Formula  System  Method  Remark  Onset of the O K-edge absorption (where the cross-section reaches 0.25 Mb) [eV]  Centroid of the O K-edge absorption (over 528 to 548 eV) [eV]  Peak energy of the O K-edge absorption (1st of 2 peaks) [eV]  Peak energy of the O K-edge absorption (2nd of 2 peaks) [eV]
low-density a-InGaZnO4 (ρ = 5.53 g/cm³)  mean spectrum of 8 random O atoms, quenched sample no. 3, free of defects, convolved with a 1 eV broadening function, energies calibrated on the observed peak of ZnO  r2SCAN with a full core hole  such values missed their lab check; a learned potential made the glass  532.03  538.52  534.7  538.7